DFT results

* an extra Al atom in amorphous Hf2Si2O5N2, charge +3, Fermi level at mid-gap, mean over cells' lowest sites: PBEsol on r²SCAN geometries (remark: not checked against measurements; a learned potential made the glass) formation energy in the Al-rich limit (bulk Al reference) -1.84 eV, solution energy (atomic Al reference) -5.64 eV
* monolayer Al$_{2}$S$_{2}$Se in the α-In$_{2}$Se$_{3}$ structure with atomic sequence S–Al–S–Al–Se from bottom to top, reversed form, fourfold metal above, in the cell of the polar form with fourfold metal below: r²SCAN+rVV10 (remark: not checked against measurements) shortest Al–S bond length for 6-coordinate Al 2.35 angstrom, longest Al–S contact around Al in 6-fold coordination 2.58 angstrom, Al-S distance for Al with 4 neighbors 2.17 angstrom, Al-Se distance for Al with 4 neighbors 2.40 angstrom
* uncovered (110) face of molybdenum, C atom (bonded to H, 2 C and Ru; one of 3 alike) of intact adsorbed (benzene)(1,3-cyclohexadiene)ruthenium, areal coverage of 0.89 per square nanometer: r²SCAN ΔSCF on r²SCAN+rVV10 geometries (remark: its lab check passed, but had no case like this; partly dissociated, with a bond stretched by over 18%; a charge-transfer final state, so the main line may lie higher) E$_{B}$(C 1s) (E$_{F}$ = 0, calibrated to one experimental line) 284.35 eV
* bare In$_{0.5}$Ga$_{0.5}$As(110) surface, N atom (bonded to 2 H and N, and to Ga of the surface) of intact adsorbed N2H4, areal coverage of 0.69 per square nanometer: r²SCAN+rVV10 (remark: the alloy is an ordered stand-in) minimum N–H bond length 1.02 angstrom, longest N–H bond 1.03 angstrom, bond length d(N-N) 1.46 angstrom, adsorbate–surface N–Ga bond length 2.10 angstrom, height above the topmost non-hydrogen atom of the adsorbate-free surface 1.1 angstrom